gas-phase reaction PbF3 → PbF2 + F | ωB97M(2)//PBE0-D3(BJ) | bond dissociation enthalpy at 298 K: 136.3 kJ mol⁻¹
gas-phase reaction SiCl4(thf) → SiCl4 + THF, thf: tetrahydrofuran | ωB97M(2)//PBE0-D3(BJ) (remark: not checked against measurements; a ligand is only loosely held) | bond dissociation enthalpy at 298 K: 14.9 kJ mol⁻¹